compound	space group	system	functional	remark	result	experiment
Ba2LaO6Ta	C2/m	(010) surface, thickness t = 6.1 Å	SevenNet-0 (machine-learned potential)	-	surface energy per unit area 0.81 J m-2	-
vanadium aluminum carbide MAX phase	P63/mmc	neutral Al-site vacancy, 32 atoms per supercell, pure elements as reference	DFT (LDA)	doubtful: it includes the strain energy of another functional's geometry	energy of formation 3.23 eV	-
PbF2 (lead fluoride)	Fm-3m	(111) surface, thickness t = 6.8 Å	optB88-vdW	-	electron affinity (EA) 2.29 eV	-
InTe	R3m	sheet, 2 layers	SCAN	doubtful	VBM depth below vacuum 5.24 eV	-
Ba2MnO3	C2/c	-	PET-OMat-S (machine-learned potential)	not the ground state	bulk modulus 65 GPa	-
AlSb	F-43m	(110) surface, 13.2 Å film	MS2	-	VBM depth below vacuum 5.12 eV	ionisation energy 5.22 eV (single crystal, (110) face, 2e+17 carriers per cm³, 300 K, p-type, photoemission threshold)
Mg3Pd	Pm-3m	(111) surface, thickness t = 9.6 Å	DFT-PBEsol	-	mean nearest-neighbour distance 2.811 Å; extent of the slab's atomic coordinates along the surface normal 7.341 Å; shortest interatomic distance 2.720 Å	-
C10Si8SnTi	R3m	-	r²SCAN+rVV10+SOC	-	heat of formation -0.13 eV atom⁻¹	-